Cu (111) on Pb-terminated PbTiO3 (100) by r²SCAN+rVV10 → interfacial distance 2.40 Å